* amorphous In-Ga-O with In:Ga = 3:1, In atom (bonded to 5 O; 2.92 Å from the defect) at interstitial H (charge +1; as a hydroxyl; nearest metals Ga at 2.5 Å, In at 2.6 Å, In at 2.9 Å, In at 3.0 Å and In at 3.1 Å): r²SCAN (remark: not checked against measurements; a learned potential made the glass; without the cell's charged background, about 0.2 eV higher per unit of positive charge; with the core hole its sign may differ) initial-state In 1s binding-energy shift (relative to its element's mean in the defect-free film) -0.16 eV, initial-state In 1s binding-energy shift (relative to the same atom without the defect) 0.10 eV
* amorphous In-Zn oxide (In:Zn = 5:1), In atom (neighbours O at 2.05, 2.12, 2.15, 2.15, 2.25 and 2.28 Å; nearest metal Zn at 3.18 Å), defect-free, quenched sample 6: r²SCAN (remark: not checked against measurements; a learned potential made the glass) initial-state In 1s binding-energy shift (relative to its element's mean in the defect-free film) -0.36 eV